DFT results

Calculations on a neutral Al vacancy (site 1 of 3) in Y2AgAl8 [P4/mmm] (33-atom cell, from the pure elements) with PET-OMat-S (machine-learned potential) yield a formation enthalpy of 1.17 eV. Calculations on a neutral Na vacancy in CsNaPb2Br6 [R3] (40-atom cell, from the pure elements) with hybrid DFT (HSE06) (remark: doubtful: it includes the strain energy of another functional's geometry) yield a formation enthalpy of 4.01 eV. Calculations on the (010) surface of CdCu2GeSSe3 [Cm] (16.0 Å thick film) with BEEF-vdW (remark: doubtful: it includes the strain energy of another functional's geometry) yield a surface energy σ of 0.45 J m-2. With HSEsol, we obtain for a 2D sheet of Pd2GeO6 [C2/m] (layer count 2) an electron affinity χ of 6.30 eV. Calculations on AlInSc [P-6m2] with DFT (PBEsol) yield a DOS within ~0.2 eV of EF of 0.418 states/eV per atom and a mean Fermi velocity ⟨vF⟩ of 4.973 10⁵ m/s. Calculations on the (010) surface of ordered Zr0.5Ti1.5N [Amm2] (13.9 Å thick film) with r2SCAN+SOC yield a DOS within ~0.2 eV of EF of 0.632 states/eV per atom. Calculations on the (110) surface of LaScAgGa [F-43m] (5.1 Å film) with r2SCAN+SOC (remark: doubtful: the gap is so narrow that the bands may be crossed or inverted) yield a theoretical VBM–CBM gap of 0.03 eV. With hybrid DFT (HSE06), we obtain for a La-for-Sr substitution (15-fold site) in Sr2GeO4 [Ama2] (1-in-8 replacement) a theoretical largest energy gap near the Fermi level of 2.889 eV, a theoretical energy gap between occupied and unoccupied states of 1.257 eV, a total spin moment ms of the cell of 1 μB and a maximum site-projected spin moment of 0.167 μB. With DFT (LDA), we obtain for the neutral Te vacancy (next to 1 Ga and 5 In) in ordered In0.625Ga0.375Te [I4/mmm] (32-atom host supercell) a DOS within ~0.4 eV of EF of 0.427 states/eV per atom. Calculations on the (100) surface of VLaO4 [P4/nbm] (11.5 Å thick film) with r2SCAN+rVV10 yield an electron affinity χ of 4.04 eV. Calculations on the (110) surface of NiFe3Mn [I4mm] (3.9 Å thick film) with hybrid DFT (HSE06) yield a theoretical VBM–CBM gap of 0.00 eV. Calculations on the (110) surface of ordered Ba0.25Ca0.75Se [P4/mmm] (12.2 Å thick film) with EV93 yield an electron affinity χ of 1.64 eV.